DFT results

With PW6B95-D3(BJ)//ωB97X-D3(BJ), we obtain for the reactant complex of the gas-phase ligand exchange WO2Cl2 + Al(C2H5)3 → WO2(C2H5)Cl + Al(C2H5)2Cl (singlet) (remark: not checked against measurements) a ΔH_298 with respect to the isolated reactants of -73.8 kJ/mol.